NbAu2 intermetallic in P6/mmm, (10-10) surface, 8.0 Å thin film
functional: HSEsol+SOC
vacuum work function: 5.39 eV

titanium copper fluoride (TiCu2F8) in P-3m1
functional: mBEEF
magnetic moment: 0.18 μB/atom

Hf4SnS10 in C2/m, sheet, 1 layer
functional: r2SCAN+D3(BJ)
electron affinity χ: 5.39 eV

MnAu5Zn2 intermetallic in Pbam
functional: DFT-HSE06
DOS near EF (about ±0.4 eV): 0.258 states/eV per atom
spin polarization ratio near the Fermi energy: -9.27 %
largest local spin magnetic moment μ_spin: 4.457 Bohr magnetons